a free-standing ZrO₂ slab (parent phase: polar orthorhombic Pca21, orientation: (010), cation layers: 6) (bulk P along [001], NH-substituted surfaces (2 O replaced per 27 Å² on each)) was studied in HSE06 on r2SCAN+rVV10 geometries (remark: not checked against measurements; sensitive to the arrangement of H), where its magnitude of the difference between its faces' vacuum levels equals 0.00 eV and its change in ionisation energy from the bare film (from the bulk band edge, mean of both faces) equals -1.53 eV.
a free-standing (211) film of 5 cation layers cut from antipolar orthorhombic (Pbca) Hf0.5Zr0.5O2 (indexed on a 10.0 × 5.2 × 5.1 Å cell, Hf and Zr in alternate planes, with 4 H2O taken up on each face per 90 Å² cell) was studied in r2SCAN on r2SCAN+rVV10 geometries (remark: not checked against measurements; sensitive to the arrangement of H), where its magnitude of the difference between its faces' vacuum levels equals 0.37 eV.